DFT-PBEsol predicts that the band of the Si-O stretch of OH bonded to Hf and Si (one mode per cell) at the reacting site before the step O-HfI3* + NH3 → O-HfI2(NH2)* + HI (earlier: HfI4 binds at O-H and loses I as HI) on α-cristobalite SiO₂(101) surface with 4.9 single silanol groups per nm² (simulation cell of 1.6 nm²) (remark: not checked against measurements; less sure, as it couples to atoms that were held; rough, from few k-points) has an absolute IR intensity A per cell (E ∥ surface, both directions summed) of 290 km/mol.